Relaxed structures from a DFT study of these cases:
- F on N's site with added H near the interface of SiO2 on the polar faces of GaN
- F on N's site near the interface of SiO2 on the polar faces of GaN

They can include metastable forms and reference structures, such as a clean host or a free molecule. Learned potentials proposed many of the starting structures, and made any amorphous part.

A periodic cell (FGa79H7N74O73Si33, net moment 1 μB), relaxed in r2SCAN:
267
Lattice="11.4786 0 0 -0.4415 11.4701 0 0.483 -0.349 25.1699" pbc="T T T"
N 2.309 8.846 0.419
N 8.467 7.198 0.495
N 4.602 11.11 0.586
N 9.393 4.176 0.681
N 6.258 4.88 0.73
N 3.23 5.731 0.695
N 0.13 6.479 0.683
N 5.416 8.011 0.662
N 1.9 0.459 0.832
N 1.029 3.459 0.819
N 10.719 9.561 0.802
N 7.73 10.358 0.826
N 10.331 1.177 0.877
N 7.2 1.919 0.866
N 4.12 2.718 0.947
Ga 8.024 5.427 1.242
Ga 1.889 7.06 1.246
Ga 10.269 7.733 1.221
Ga 4.078 9.346 1.201
Ga 3.728 0.88 1.337
Ga 11.147 4.735 1.317
Ga 5.003 6.204 1.347
Ga 7.201 8.553 1.295
Ga 1.037 10.088 1.302
Ga 6.764 0.11 1.37
Ga 8.984 2.411 1.391
Ga 2.777 3.993 1.42
Ga 0.575 1.699 1.48
Ga 5.888 3.179 1.499
Ga 9.465 10.882 1.477
N 8.074 5.487 3.248
N 1.905 7.041 3.231
N 10.271 7.773 3.21
N 7.188 8.541 3.248
N 4.097 9.314 3.202
N 6.758 0.119 3.33
N 3.688 0.889 3.318
N 8.958 2.403 3.342
N 11.184 4.717 3.272
N 4.988 6.256 3.289
N 1.029 10.066 3.265
N 0.594 1.67 3.4
N 5.878 3.183 3.415
N 2.786 3.972 3.353
N 9.427 10.83 3.4
Ga 9.424 4.196 3.864
Ga 6.302 4.989 3.933
Ga 3.219 5.768 3.938
Ga 0.128 6.516 3.885
Ga 8.522 7.287 3.869
Ga 5.417 8.048 3.908
Ga 2.355 8.811 3.917
Ga 10.755 9.531 3.937
Ga 4.55 11.075 3.949
Ga 1.924 0.37 3.955
Ga 10.302 1.152 4.003
Ga 7.198 1.895 3.995
Ga 4.098 2.672 3.998
Ga 1.022 3.463 3.977
Ga 7.64 10.315 3.958
N 9.442 4.179 5.803
N 8.515 7.297 5.842
N 1.91 0.37 5.907
N 7.181 1.92 5.936
N 1.027 3.444 5.908
N 6.316 5.006 5.909
N 3.236 5.757 5.884
N 0.123 6.511 5.864
N 5.429 8.042 5.878
N 2.354 8.818 5.873
N 10.754 9.536 5.894
N 7.637 10.317 5.914
N 4.554 11.085 5.906
N 10.303 1.14 5.951
N 4.107 2.693 5.952
Ga 8.124 5.479 6.214
Ga 8.957 2.424 6.503
Ga 11.184 4.712 6.506
Ga 1.908 7.035 6.502
Ga 10.268 7.777 6.544
Ga 9.42 10.799 6.538
Ga 6.755 0.127 6.568
Ga 3.666 0.886 6.558
Ga 0.611 1.657 6.557
Ga 5.88 3.227 6.575
Ga 2.772 3.986 6.555
Ga 4.983 6.279 6.583
Ga 7.18 8.543 6.563
Ga 4.114 9.308 6.568
Ga 1.025 10.069 6.573
F 8.628 5.371 8.061
N 8.934 2.422 8.436
N 1.89 7.055 8.424
N 6.756 0.162 8.518
N 3.654 0.9 8.503
N 0.613 1.651 8.514
N 5.882 3.299 8.533
N 2.748 3.998 8.495
N 11.224 4.683 8.457
N 4.914 6.296 8.534
N 10.2 7.768 8.51
N 7.162 8.573 8.524
N 4.118 9.317 8.514
N 1.01 10.078 8.541
N 9.432 10.784 8.487
Ga 10.286 1.126 9.014
Ga 0.139 6.518 9.015
Ga 4.069 2.715 9.084
Ga 1.916 0.377 9.229
Ga 7.161 1.964 9.155
Ga 1.037 3.424 9.198
Ga 9.577 4.046 9.155
Ga 3.155 5.785 9.187
Ga 2.353 8.8 9.176
Ga 10.753 9.528 9.222
Ga 7.655 10.365 9.167
Ga 4.538 11.102 9.164
Ga 8.457 7.419 9.335
Ga 5.409 8.049 9.262
Ga 6.052 5.027 9.433
H 7.349 6.041 9.452
N 10.215 1.188 10.889
N 0.205 6.521 10.876
N 3.975 2.75 10.964
N 9.329 4.231 11.026
N 7.117 1.97 11.093
N 3.205 5.762 11.11
N 2.376 8.797 11.083
N 7.726 10.368 11.111
N 4.534 11.142 11.098
N 0.885 3.421 11.215
N 5.481 8.032 11.223
N 1.914 0.399 11.274
N 8.525 7.299 11.277
N 10.785 9.494 11.254
N 6.141 4.927 11.402
Ga 11.105 4.849 11.621
Ga 6.766 0.153 11.688
Ga 3.744 1.012 11.72
Ga 0.422 1.556 11.719
Ga 8.902 2.417 11.678
Ga 10.369 7.609 11.723
Ga 9.522 10.904 11.689
Ga 5.692 3.088 11.812
Ga 2.712 3.999 11.81
Ga 7.972 5.463 11.787
Ga 1.893 7.031 11.786
Ga 7.214 8.637 11.921
Ga 4.111 9.342 11.893
Ga 1.119 10.016 11.915
Ga 4.868 6.313 12.025
O 10.647 6.007 13.084
O 10.957 0.35 13.187
O 4.857 2.045 13.241
H 2.708 3.947 13.335
H 1.668 6.935 13.294
O 8.998 2.07 13.449
O 6.716 -0.031 13.455
O 8.201 5.245 13.561
O 7.399 9.008 13.695
O 1.404 9.777 13.687
O 4.755 6.42 13.846
Si 9.839 0.965 14.269
Si 9.602 5.568 14.265
Si 7.074 10.43 14.411
Si 4.942 2.437 14.838
O 8.509 11.17 14.778
O 6.046 3.647 14.89
O 10.13 4.276 15.047
O 3.086 8.096 15.013
Si 2.349 9.532 14.957
O 3.509 10.682 14.983
Si 3.887 6.707 15.177
O 3.494 2.931 15.35
O 9.585 6.857 15.25
O 2.79 5.504 15.373
O 10.6 1.695 15.493
O 0.975 3.519 15.738
O 6.085 10.282 15.7
O 5.413 1.223 15.781
Si 10.892 3.214 15.987
Si 2.487 4.035 15.97
O 7.349 5.856 16.026
Si 4.713 11.101 15.988
Si 6.765 4.327 16.177
O 1.493 9.66 16.315
Si 8.497 6.961 16.432
O 4.76 6.807 16.584
O 7.896 3.313 16.724
O 8.16 8.534 16.672
O 10.46 9.905 16.872
O 5.614 4.457 17.319
O 10.342 3.338 17.523
Si 0.458 9.633 17.518
Si 8.985 9.668 17.504
O 4.226 10.809 17.502
O 2.65 4.095 17.556
O 8.059 10.981 17.704
Si 5.257 5.945 17.883
O 9.105 6.471 17.853
Si 8.803 3.209 18.073
O 0.506 8.194 18.291
O 0.864 10.821 18.565
O 6.596 6.446 18.699
O 8.546 1.829 18.855
Si 2.74 4.873 18.948
Si 4.848 -0.154 19.026
Si 7.973 0.33 19.017
O 4.064 5.815 18.963
O 9.353 9.214 19.026
O 8.344 4.376 19.112
Si 8.13 5.984 19.06
O 6.384 0.312 19.177
O 1.448 5.821 19.183
O 3.943 1.176 19.27
Si 0.982 7.32 19.573
O 2.861 3.674 20.008
O 4.002 10.072 20.01
Si 1.163 -0.126 20.097
O 2.26 8.059 20.228
O 1.621 1.41 20.331
Si 3.099 2.11 20.304
Si 9.405 10.118 20.378
O 8.115 11.085 20.36
O 8.598 6.64 20.452
O 10.663 11.121 20.527
O 11.23 7.155 20.638
Si 2.854 9.386 20.936
O 1.655 10.464 21.076
Si 9.771 7.377 21.289
O 9.465 8.957 21.489
O 3.969 2.188 21.663
O 5.366 0.029 22.311
O 3.253 8.933 22.455
Si 4.848 1.465 22.787
O 9.676 6.749 22.81
O 5.743 8.946 23.377
O 4.933 4.458 23.488
O 11.077 4.575 23.518
O 2.339 5.028 23.534
O 1.133 7.638 23.482
O 6.064 2.226 23.557
O 9.792 2.212 23.601
O 8.379 4.404 23.616
O 6.984 6.547 23.634
O 1.14 1.18 23.707
O 7.799 -0.259 23.78
O 4.285 6.899 23.776
O 8.321 8.621 23.829
Si 2.298 8.693 23.762
O 9.924 10.635 23.8
Ga 5.611 10.685 23.756
O 3.718 1.014 23.935
Ga 6.617 3.994 23.944
Ga 0.775 5.889 23.891
Si 8.538 7.035 23.923
O 1.642 10.187 23.867
Si 9.806 3.753 24.023
Ga 10.875 0.874 24.071
Si 3.787 5.37 24.066
Si 5.744 7.547 24.06
Si 2.326 0.266 24.24
Si 8.457 10.16 24.223
H 7.641 1.532 25.01
H 1.532 3.048 24.966
H 11.15 9.34 24.956
H 4.679 2.391 25.101

A periodic cell (FGa79H7N74O73Si33, charge +3), relaxed in r2SCAN:
267
Lattice="11.4786 0 0 -0.4415 11.4701 0 0.483 -0.349 25.1699" pbc="T T T"
N 2.3 8.845 0.422
N 8.46 7.193 0.5
N 4.592 11.096 0.567
N 9.389 4.177 0.696
N 3.217 5.74 0.691
N 0.118 6.477 0.69
N 5.411 8.013 0.655
N 1.878 0.452 0.832
N 1.007 3.459 0.817
N 6.246 4.872 0.786
N 10.708 9.555 0.811
N 7.732 10.341 0.837
N 10.323 1.17 0.879
N 7.187 1.923 0.924
N 4.117 2.719 0.989
Ga 8.027 5.43 1.218
Ga 1.874 7.066 1.227
Ga 10.258 7.73 1.211
Ga 4.067 9.339 1.179
Ga 6.754 0.084 1.32
Ga 3.712 0.859 1.274
Ga 11.134 4.74 1.319
Ga 4.982 6.22 1.323
Ga 7.196 8.541 1.284
Ga 1.026 10.082 1.286
Ga 8.996 2.415 1.374
Ga 2.75 4.006 1.379
Ga 0.565 1.696 1.469
Ga 5.878 3.18 1.548
Ga 9.46 10.88 1.47
N 1.894 7.044 3.236
N 10.26 7.776 3.226
N 4.088 9.311 3.205
N 6.748 0.079 3.304
N 3.664 0.853 3.285
N 8.984 2.423 3.349
N 2.739 3.994 3.328
N 11.154 4.725 3.298
N 8.081 5.498 3.256
N 4.962 6.277 3.284
N 7.182 8.525 3.263
N 1.017 10.059 3.265
N 0.591 1.674 3.404
N 9.418 10.837 3.409
N 5.86 3.175 3.552
Ga 1.902 0.354 3.936
Ga 7.27 1.808 3.902
Ga 3.963 2.636 3.887
Ga 9.402 4.216 3.892
Ga 6.311 5.069 3.85
Ga 3.201 5.775 3.923
Ga 0.124 6.524 3.874
Ga 8.523 7.289 3.876
Ga 5.404 8.062 3.902
Ga 2.345 8.812 3.906
Ga 10.748 9.537 3.924
Ga 7.64 10.295 3.944
Ga 4.538 11.066 3.926
Ga 10.311 1.151 4.001
Ga 0.988 3.471 3.971
Ga 5.833 3.148 5.802
N 1.893 0.373 5.906
N 7.212 1.869 5.881
N 4.02 2.668 5.886
N 1 3.459 5.917
N 9.392 4.219 5.894
N 6.299 5.002 5.898
N 3.237 5.757 5.891
N 0.128 6.519 5.87
N 8.51 7.287 5.894
N 5.427 8.034 5.9
N 2.353 8.825 5.885
N 10.748 9.551 5.893
N 7.634 10.313 5.921
N 4.548 11.085 5.909
N 10.29 1.157 5.963
Ga 8.077 5.499 6.273
Ga 3.646 0.869 6.54
Ga 8.947 2.431 6.514
Ga 2.746 3.997 6.542
Ga 11.171 4.735 6.509
Ga 1.909 7.043 6.489
Ga 10.289 7.794 6.52
Ga 9.417 10.81 6.53
Ga 6.747 0.11 6.558
Ga 0.602 1.666 6.553
Ga 4.976 6.27 6.572
Ga 7.176 8.549 6.559
Ga 4.109 9.308 6.562
Ga 1.018 10.077 6.563
H 6.04 3.613 7.768
N 1.924 7.058 8.427
N 6.761 0.161 8.524
N 3.65 0.908 8.497
N 0.612 1.675 8.519
N 8.91 2.456 8.452
N 2.729 4.019 8.494
N 11.151 4.724 8.464
N 10.267 7.801 8.487
N 7.188 8.555 8.54
N 4.135 9.322 8.545
N 9.434 10.803 8.492
F 8.085 5.528 8.563
N 5.003 6.284 8.562
N 1.024 10.098 8.551
N 5.875 3.293 8.717
Ga 10.289 1.148 9.021
Ga 0.165 6.532 9.02
Ga 4 2.704 9.094
Ga 4.543 11.136 9.145
Ga 1.91 0.399 9.244
Ga 7.197 1.926 9.2
Ga 0.999 3.45 9.207
Ga 9.534 4.074 9.202
Ga 3.167 5.794 9.198
Ga 2.343 8.809 9.156
Ga 10.773 9.568 9.229
Ga 7.67 10.375 9.18
Ga 8.575 7.514 9.297
Ga 5.447 8.059 9.251
Ga 5.949 5.002 9.554
N 10.226 1.199 10.894
N 0.229 6.532 10.877
N 4.004 2.771 10.973
N 7.127 1.964 11.127
N 9.351 4.223 11.071
N 3.241 5.775 11.117
N 2.375 8.809 11.1
N 7.741 10.37 11.121
N 4.534 11.167 11.121
N 0.898 3.439 11.225
N 8.511 7.28 11.191
N 1.929 0.421 11.288
N 5.477 8.066 11.262
N 10.788 9.493 11.264
N 6.196 4.974 11.414
Ga 4.117 9.367 11.538
Ga 6.799 0.155 11.739
Ga 0.426 1.571 11.749
Ga 8.923 2.412 11.716
Ga 11.127 4.864 11.651
Ga 10.376 7.603 11.738
Ga 9.536 10.92 11.711
Ga 3.743 1.054 11.784
Ga 2.723 4.008 11.828
Ga 8.032 5.469 11.82
Ga 1.899 7.018 11.809
Ga 5.716 3.086 11.855
Ga 7.254 8.643 11.937
Ga 1.1 10.05 11.944
Ga 4.873 6.324 12.083
O 10.618 6.076 13.064
O 10.974 0.363 13.185
O 4.875 2.026 13.244
H 2.752 3.956 13.349
H 1.686 6.929 13.315
O 8.942 2.001 13.462
O 6.203 11.262 13.46
O 8.207 5.293 13.583
O 7.439 8.925 13.712
O 1.495 9.796 13.67
O 4.808 6.422 13.872
Si 9.838 0.941 14.29
Si 9.621 5.587 14.291
Si 7.09 10.344 14.446
O 8.521 11.117 14.733
Si 4.969 2.43 14.865
O 6.066 3.647 14.867
O 10.19 4.243 14.938
O 3.12 8.085 14.941
Si 2.391 9.529 14.98
O 3.582 10.647 14.961
Si 3.909 6.7 15.203
O 9.639 6.838 15.301
O 3.515 2.916 15.351
O 2.823 5.485 15.352
O 10.601 1.687 15.489
O 1.002 3.501 15.71
O 6.119 10.238 15.743
O 5.468 1.201 15.762
Si 10.915 3.215 15.964
Si 2.506 4.024 15.982
O 7.374 5.867 16.02
Si 4.752 11.083 16.011
Si 6.78 4.341 16.17
O 1.532 9.647 16.32
Si 8.521 6.963 16.463
O 4.767 6.827 16.598
O 7.91 3.322 16.702
O 8.197 8.541 16.662
O 10.499 9.896 16.86
O 5.611 4.469 17.287
O 10.349 3.38 17.48
Si 0.488 9.626 17.531
Si 9.028 9.666 17.509
O 4.222 10.826 17.507
O 2.651 4.102 17.559
O 8.105 10.982 17.688
Si 5.266 5.947 17.896
O 9.118 6.477 17.882
Si 8.817 3.217 18.058
O 0.537 8.185 18.291
O 0.889 10.817 18.569
O 6.608 6.438 18.701
O 8.582 1.828 18.823
Si 4.875 -0.153 19.043
Si 8.008 0.33 19
Si 2.748 4.873 18.962
O 4.072 5.814 18.966
O 9.393 9.212 19.027
O 6.418 0.302 19.148
O 8.349 4.368 19.105
Si 8.138 5.976 19.079
O 1.458 5.817 19.201
O 3.982 1.176 19.318
Si 0.997 7.319 19.586
O 2.886 3.674 20.014
O 4.038 10.06 20.014
Si 1.185 -0.123 20.101
O 2.272 8.06 20.246
O 1.631 1.417 20.328
Si 3.11 2.113 20.324
O 8.144 11.091 20.348
Si 9.428 10.116 20.382
O 8.602 6.624 20.475
O 10.693 11.107 20.547
O 11.239 7.163 20.647
Si 2.877 9.391 20.934
O 1.694 10.483 21.082
Si 9.778 7.377 21.291
O 9.457 8.954 21.497
O 3.939 2.208 21.715
O 5.371 0.058 22.299
O 3.26 8.95 22.469
Si 4.834 1.474 22.812
O 9.691 6.745 22.821
O 5.758 8.939 23.351
O 4.934 4.46 23.509
O 11.077 4.551 23.533
O 2.328 5.021 23.541
O 1.126 7.632 23.49
O 6.041 2.219 23.627
O 9.752 2.199 23.641
O 6.979 6.53 23.643
O 1.13 1.191 23.712
O 8.37 4.417 23.665
Si 2.285 8.694 23.747
Ga 5.612 10.674 23.711
O 7.791 -0.256 23.831
O 4.278 6.904 23.773
O 8.309 8.608 23.842
O 9.922 10.622 23.813
Ga 0.761 5.885 23.871
Si 8.537 7.023 23.914
O 1.608 10.178 23.876
Ga 10.865 0.866 24.049
O 3.72 0.986 23.971
Si 9.8 3.746 24.031
Ga 6.611 3.988 23.95
Si 5.744 7.544 24.038
Si 3.777 5.377 24.052
Si 2.307 0.258 24.231
Si 8.455 10.146 24.225
H 1.489 3.05 24.962
H 11.137 9.334 24.963
H 7.602 1.572 25.066
H 4.739 2.407 25.144

A periodic cell (FGa79H7N74O73Si33, charge +1), relaxed in r2SCAN:
267
Lattice="11.4786 0 0 -0.4415 11.4701 0 0.483 -0.349 25.1699" pbc="T T T"
N 2.305 8.836 0.417
N 8.467 7.187 0.486
N 5.416 8.006 0.645
N 4.599 11.09 0.566
N 9.396 4.166 0.671
N 6.254 4.866 0.747
N 3.224 5.728 0.68
N 0.128 6.47 0.671
N 1.891 0.443 0.827
N 1.023 3.445 0.801
N 10.717 9.546 0.8
N 7.736 10.34 0.821
N 10.336 1.157 0.863
N 7.194 1.907 0.879
N 4.12 2.707 0.961
Ga 8.031 5.42 1.218
Ga 1.881 7.054 1.235
Ga 10.266 7.72 1.214
Ga 4.074 9.331 1.19
Ga 6.761 0.082 1.337
Ga 3.722 0.855 1.299
Ga 11.149 4.728 1.301
Ga 4.993 6.207 1.322
Ga 7.201 8.537 1.284
Ga 1.031 10.073 1.299
Ga 8.995 2.396 1.356
Ga 2.764 3.993 1.387
Ga 0.573 1.687 1.471
Ga 5.887 3.167 1.513
Ga 9.467 10.867 1.472
N 8.082 5.48 3.231
N 1.898 7.035 3.228
N 10.266 7.761 3.209
N 7.185 8.523 3.245
N 4.092 9.304 3.201
N 6.754 0.08 3.305
N 3.675 0.854 3.291
N 8.981 2.389 3.311
N 2.763 3.978 3.326
N 11.183 4.714 3.259
N 4.972 6.264 3.269
N 1.02 10.05 3.268
N 0.597 1.662 3.396
N 9.426 10.817 3.401
N 5.872 3.161 3.471
Ga 9.43 4.183 3.839
Ga 1.912 0.348 3.95
Ga 7.252 1.83 3.914
Ga 4.019 2.64 3.908
Ga 6.305 5.026 3.858
Ga 3.211 5.768 3.929
Ga 0.123 6.51 3.885
Ga 8.523 7.279 3.87
Ga 5.413 8.048 3.909
Ga 2.349 8.801 3.918
Ga 10.748 9.514 3.945
Ga 4.546 11.061 3.939
Ga 10.312 1.135 3.999
Ga 1.006 3.459 3.97
Ga 7.643 10.29 3.956
N 9.446 4.165 5.773
N 1.904 0.359 5.909
N 10.305 1.13 5.948
N 7.222 1.871 5.883
N 4.044 2.668 5.894
N 1.021 3.443 5.905
N 6.296 4.994 5.861
N 3.237 5.759 5.881
N 0.116 6.508 5.868
N 8.498 7.275 5.852
N 5.428 8.038 5.887
N 2.35 8.816 5.883
N 10.74 9.517 5.907
N 7.637 10.304 5.916
N 4.555 11.086 5.908
Ga 5.851 3.147 6.005
Ga 8.119 5.453 6.184
Ga 8.979 2.425 6.51
Ga 2.756 4.002 6.55
Ga 11.175 4.712 6.505
Ga 1.898 7.031 6.509
Ga 9.418 10.792 6.547
Ga 6.761 0.104 6.577
Ga 3.653 0.869 6.56
Ga 0.61 1.654 6.557
Ga 4.978 6.278 6.595
Ga 10.247 7.759 6.579
Ga 7.181 8.536 6.591
Ga 4.108 9.306 6.57
Ga 1.008 10.06 6.579
H 6.143 3.866 7.852
F 8.383 5.069 8.015
N 8.963 2.401 8.441
N 1.888 7.053 8.438
N 6.765 0.198 8.529
N 3.67 0.958 8.505
N 0.625 1.664 8.514
N 2.75 4.029 8.486
N 11.193 4.693 8.457
N 4.949 6.32 8.549
N 10.135 7.726 8.538
N 7.156 8.614 8.548
N 4.099 9.361 8.54
N 9.431 10.787 8.497
N 0.988 10.089 8.553
N 5.951 3.428 8.751
Ga 10.306 1.119 9.026
Ga 0.113 6.526 9.027
Ga 4.092 2.795 9.088
Ga 2.317 8.806 9.148
Ga 4.549 11.166 9.142
Ga 1.924 0.398 9.234
Ga 7.211 1.986 9.179
Ga 1.032 3.445 9.195
Ga 9.557 4.049 9.185
Ga 3.199 5.801 9.201
Ga 5.422 8.083 9.223
Ga 10.71 9.494 9.224
Ga 7.667 10.368 9.193
Ga 8.291 7.217 9.379
Ga 6.368 5.348 9.55
N 10.232 1.208 10.901
N 0.21 6.545 10.891
N 4.007 2.79 10.963
N 7.129 1.99 11.117
N 9.347 4.241 11.063
N 3.22 5.794 11.126
N 2.369 8.824 11.09
N 7.735 10.396 11.143
N 4.539 11.181 11.122
N 0.907 3.444 11.209
N 1.939 0.431 11.282
N 5.471 8.083 11.263
N 10.796 9.514 11.257
N 8.525 7.327 11.364
N 6.181 5.004 11.499
Ga 4.116 9.376 11.508
Ga 11.121 4.862 11.643
Ga 6.799 0.19 11.735
Ga 0.438 1.585 11.724
Ga 8.922 2.438 11.71
Ga 10.364 7.633 11.736
Ga 9.54 10.928 11.703
Ga 3.755 1.08 11.759
Ga 5.719 3.156 11.807
Ga 2.726 4.023 11.814
Ga 1.886 7.03 11.803
Ga 8.017 5.494 11.884
Ga 1.099 10.062 11.922
Ga 7.25 8.666 11.967
Ga 4.867 6.323 12.081
O 10.695 5.994 13.115
O 10.98 0.359 13.197
O 4.874 2.057 13.232
H 2.724 3.956 13.338
H 1.689 6.998 13.313
O 6.658 -0.098 13.48
O 8.992 2.046 13.47
O 8.273 5.178 13.632
O 7.36 8.981 13.75
O 1.488 9.806 13.662
O 4.738 6.481 13.884
Si 9.854 0.956 14.288
Si 9.672 5.549 14.315
Si 7.069 10.413 14.452
Si 4.966 2.451 14.837
O 8.514 11.153 14.759
O 6.066 3.662 14.886
O 3.051 8.1 15.048
Si 2.365 9.558 14.98
O 3.575 10.655 14.952
O 10.216 4.268 15.095
Si 3.863 6.716 15.223
O 3.517 2.939 15.342
O 9.624 6.85 15.279
O 2.78 5.496 15.388
O 10.607 1.672 15.519
O 5.434 1.233 15.773
O 1.017 3.453 15.808
O 6.11 10.299 15.763
Si 10.927 3.18 16.039
Si 2.513 4.022 16.002
O 7.349 5.888 16.029
Si 4.729 11.116 16.004
Si 6.783 4.351 16.176
O 1.499 9.748 16.315
Si 8.515 6.969 16.443
O 4.735 6.817 16.623
O 7.922 3.345 16.723
O 8.184 8.544 16.675
O 10.472 9.922 16.869
O 5.629 4.471 17.314
Si 0.468 9.667 17.526
Si 9.003 9.678 17.512
O 4.185 10.847 17.5
O 10.356 3.306 17.563
O 2.717 4.093 17.579
O 8.078 10.991 17.709
Si 5.266 5.946 17.908
O 9.114 6.473 17.866
Si 8.805 3.212 18.089
O 0.541 8.216 18.273
O 0.855 10.845 18.585
O 6.607 6.454 18.709
O 8.519 1.834 18.864
Si 4.834 -0.137 19.031
Si 7.969 0.327 19.019
Si 2.758 4.88 18.971
O 4.091 5.807 19.007
O 9.381 9.227 19.031
O 8.35 4.379 19.127
Si 8.137 5.987 19.07
O 6.379 0.296 19.163
O 1.464 5.835 19.16
O 3.948 1.2 19.3
Si 0.993 7.331 19.559
O 2.843 3.689 20.042
O 3.988 10.085 20.008
Si 1.155 -0.112 20.12
O 2.266 8.06 20.236
Si 3.093 2.126 20.332
O 1.619 1.419 20.363
Si 9.408 10.126 20.388
O 8.107 11.08 20.363
O 8.602 6.645 20.462
O 11.235 7.165 20.618
O 10.655 11.141 20.553
Si 2.85 9.393 20.938
O 1.645 10.463 21.09
Si 9.783 7.383 21.283
O 9.472 8.961 21.494
O 3.957 2.204 21.698
O 5.376 0.041 22.296
O 3.256 8.947 22.46
Si 4.845 1.462 22.8
O 9.694 6.747 22.807
O 5.754 8.933 23.345
O 4.939 4.457 23.486
O 11.08 4.556 23.507
O 2.338 5.017 23.522
O 1.137 7.625 23.471
O 6.053 2.217 23.593
O 9.783 2.195 23.607
O 8.378 4.398 23.623
O 6.987 6.53 23.629
O 1.143 1.174 23.696
Ga 5.613 10.668 23.724
O 7.797 -0.268 23.795
O 4.284 6.897 23.763
O 8.314 8.607 23.824
Si 2.293 8.685 23.754
O 9.925 10.618 23.792
O 3.725 0.979 23.949
Ga 6.618 3.987 23.942
Ga 0.772 5.878 23.871
Si 8.543 7.023 23.909
O 1.617 10.17 23.871
Ga 10.879 0.857 24.049
Si 9.808 3.74 24.012
Si 3.785 5.368 24.047
Si 5.748 7.539 24.038
Si 2.318 0.248 24.233
Si 8.459 10.145 24.216
H 1.517 3.028 24.947
H 7.613 1.535 25.022
H 11.149 9.326 24.954
H 4.713 2.387 25.116
